First-principles data

[r²SCAN+rVV10] FrVS2 in C2/c, monoclinic: splitting of the top two valence bands = 0.00 eV
[r2SCAN] Ni8Rh2Sn in C2/m, monoclinic: density of states at the Fermi level with spin-orbit coupling = 1.09 per eV per atom
[r2SCAN] SrScPd2Al4 in Amm2, orthorhombic: avg. Bader vol. (Sr) = 17.4 Å3, avg. Bader vol. (Sc) = 13.2 Å3, avg. Bader vol. (Pd) = 31.8 Å3, avg. Bader vol. (Al) = 15.1 Å3
[r2SCAN] BaPdScS3 in Cmcm, orthorhombic: atomic volume = 21.9 Å³ per atom